MoN in #186; PET-OMat-S (machine-learned potential); formation energy -0.27 eV/atom [experiment: MoN (phase not stated): formation enthalpy = -17 kcal/mol, or -0.369 eV/atom]
WTiN2 in #166, under 6 GPa; PBEsol; volume 9.5 Å³/atom
TiGe in #216; PBE; volume 25.0 Å³/atom
nitratine (NaNO3), strained +1.5% in shear between [0001] and [11-20]; HSE06@PBE; calculated smallest direct gap 5.500 eV
Sr2NbSnO6 in Fm-3m; MACE-MPA-0 (machine-learned potential); volume 13.9 Å³/atom
Ir12Gd2Sb7 in #174; PBE+U; formation energy -0.14 eV/atom
Heusler SnFe2V; r²SCAN (remark: not the ground state; doubtful); magnetic moment 0.80 μB/atom
Sn2PdAgCo4 in #160; PBEsol; magnetic moment 0.68 μB/atom
Zr4As5P3 in Pm; PET-OMat-S (machine-learned potential); volume 18.4 Å³/atom
Li4AsH in #88; PBEsol (remark: without LO-TO splitting); highest zone-center phonon 937 cm-1
cinnabar-type CdTe in P3121; PBEsol; bulk modulus 47 GPa [experiment: CdTe (4-coordinated): bulk modulus = 42 GPa]
ordered Sr0.5Ca0.5CrBi2 in #99; PBE (remark: not the ground state); density 7.524 g/cm³; mean distance to the nearest neighbour 3.117 Å; lattice constant a 4.644 Å; mean distance from the Cr site to its 4 nearest neighbours 2.851 Å